Computed values

orthorhombic ZnMgSSe (space group I2₁2₁2₁) / DFT (PBEsol) / mean nearest-neighbour (NN) distance of magnesium for a coordination number of 4 2.503 Å